{"compound": "B2 GaIr", "system": "(110) facet", "method": "r2SCAN", "surface energy [J/m2]": 1.2}
{"compound": "Ag3GdBr6", "space_group": "C2, #5", "system": "(11-1) facet", "method": "r2SCAN+rVV10", "surface energy [J/m2]": 0.3}
{"compound": "Pd5InP", "space_group": "P4/mmm", "system": "(001) surface", "method": "r2SCAN", "surface energy [J/m2]": 1.4}
{"compound": "InAu14Mg", "space_group": "Amm2, #38", "system": "(011) facet", "method": "r2SCAN", "remark": "perhaps lowered by a distortion", "surface energy [J/m2]": 0.9}